{"formula": "Li12As2BiP", "sg": "Imm2, #44", "xc": "r2SCAN", "energy of mixing from Li6AsBi and Li6AsP in the P-6m2 structure [meV/atom]": 5.231}